Calculated properties

formula	case	functional	remark	shortest bond length Ru-Ru [Å]	longest bond length Ru-Ru [Å]	bond length Ru-N (to the adsorbate) [Å]	bond length Ru-Co (to the adsorbate) [Å]	bond length Ru-C (to the adsorbate) [Å]
clean (0001) surface of ruthenium	surface Ru atom (bonded to 9 Ru, and to N, Co and C of the adsorbate; level with the adsorbate-free surface's top heavy atom) beside intact adsorbed Co(CO)3(NO), adsorbed at an areal density of 0.99/nm²	r2SCAN+rVV10	partly dissociated, with a bond stretched by over 18%	2.58	2.77	2.03	2.47	2.47